Computed values

With DFT (LDA), we obtain for orthorhombic WNbTa2O8 (Pmmm, No. 47) a volume of 11 Å³ per atom.

With DFT-PBE, we obtain for neutral C on the Si site (C_{Si}) (site 3 of 4) in rhombohedral SnSi4C5 (R3m, No. 160) (40-atom cell, chemical potentials of the pure elements) (remark: doubtful: it includes the strain energy of another functional's geometry) a formation energy of 4.2 eV.

With PET-OMat-S (machine-learned potential), we obtain for In on the Al site (In_{Al}) in chalcopyrite AlGaP2 (1 of 8 replaced) a substitution energy of 0.9 eV.

With SevenNet-l3i5 (machine-learned potential), we obtain for a neutral vacancy on the In sublattice (V_{In}) (site 2 of 2) in monoclinic GaInTe2 (P2/m, No. 10) (24-atom cell, chemical potentials of the pure elements) a formation energy of 0.7 eV.